Computed values

crystal; space group; method; remark; transverse speed of sound in a polycrystal [km/s]; elastic Debye temperature [K]
hexagonal FeCo4Pt; P6/mmm; DFT (PBEsol); -; 2.777; 410.4
tetragonal Ta4CoW5; P4/mmm; DFT (PBEsol); -; 2.258; 300.6
Gd3Se2F4; I4/mmm; DFT (PBEsol); -; 2.241; 289.4
VTe2; Pa-3; rVV10; -; 2.482; 274.9
orthorhombic K2LiSb; Cmcm; optPBE-vdW; -; 1.912; 192.0
orthorhombic Cs4AsI; Imma; PET-MAD-S 1.6 (machine-learned potential); -; 0.867; 74.86
tetragonal Sr2Ir; I4/mcm; DFT (PBEsol); -; 1.762; 191.2
tetragonal HfZrIr2Co2Pb2; P-4m2; DFT (r2SCAN); doubtful: it relaxed to a cell whose proportions differ from the given one's by over 8%; 1.905; 247.2